Simulation summary

Within DFT-PBEsol, tetragonal ZrO2(100) surface (5.4 Å thick film) is found to have an E_vac − E_VBM of 4.7 eV.